Computed values

GGA-PBEsol predicts that Sc3Cu2Zn (space group P4/mmm) has a cell length a of 3.223 angstrom, a lattice constant c of 9.829 angstrom, a ρ_calc of 5.325 g/cm³ and an average distance from each atom to its closest neighbor of 2.787 angstrom.